Computed values

| compound | case | method | remark | mean formation energy per adsorbate at 1.0 per nm², against CH4(g) and H2(g) [eV] | mean formation energy per adsorbate at 2.0 per nm², against CH4(g) and H2(g) [eV] | mean formation energy per adsorbate at 2.9 per nm², against CH4(g) and H2(g) [eV] | mean formation energy per adsorbate at 3.9 per nm², against CH4(g) and H2(g) [eV] | mean formation energy per adsorbate at 4.9 per nm², against CH4(g) and H2(g) [eV] | mean formation energy per adsorbate at 7.8 per nm², against CH4(g) and H2(g) [eV] |
|---|---|---|---|---|---|---|---|---|---|
| surface-bound CH2CHCH2 on the mixed Al/Ir-terminated (110) plane of IrAl | slab cell with a surface area of 1.02 nm² | r2SCAN+rVV10//rev-vdW-DF2 | not checked against measurements | 2.10 | 2.05 | 2.14 | 2.17 | 2.63 | 3.65 |